Computed values

When InGaO3 (R-3) (+3.38% shear strain between [1-100] and [11-20]) is calculated with PBE, the E(ε) − E(0) is 3.148 meV per atom and the shear component of the stress tensor is 2.553 GPa.
We ran PBEsol on Sr2Cu3O4Cl2 (I4/mmm) (in the unit cell of Sr2Cu3O4Br2) and found that its spin polarisation in the vicinity of the Fermi level is 9.35 %.